compound & case & method & remark & ΔG⦵ at 25 °C [kJ/mol] \\
\hline
aqueous conversion of [MoO(HO2)(O2)2(H2O)]⁻ (roughly pentagonal bipyramidal, singlet, ligand bound by 5 O, protonated at O) to [MoO(HO2)(O2)2]⁻ (pentagonal pyramidal, singlet, ligand bound by 5 O, protonated at O) & balanced by liquid water; ligand, in any protonation state: peroxide & r2SCAN-D4/SMD//B3LYP-D4 with no outer waters & not checked against measurements & -6.0 \\
aqueous conversion of [Ga(NH3)3(OH)(H2O)2]²⁺ (octahedral, singlet) to [Ga(NH3)3(OH)]²⁺ (tetrahedral, singlet) & any H2O consumed or released counted as liquid water & r2SCAN-D4/SMD//B3LYP-D4 with no outer waters & not checked against measurements & 3.8 \\
aqueous conversion of [Pb(NH3)3(H2O)2]²⁺ (roughly square pyramidal, singlet) to [Pb(NH3)3]²⁺ (trigonal pyramidal, singlet) & any H2O consumed or released counted as liquid water & r2SCAN-D4/SMD//B3LYP-D4 with no outer waters & not checked against measurements & -5.1 \\
the aqueous conversion of [Cu(H2NSO3)(H2O)3] (roughly tetrahedral, singlet, ligand bound by 1 amide N) to [Cu(H2NSO3)(H2O)] (linear, singlet, ligand bound by 1 amide N) & balanced by liquid water; ligand, in any protonation state: sulfamate & LC-ωPBE-D3(BJ)/SMD//B3LYP-D4 with no outer waters & not checked against measurements & -11.4 \\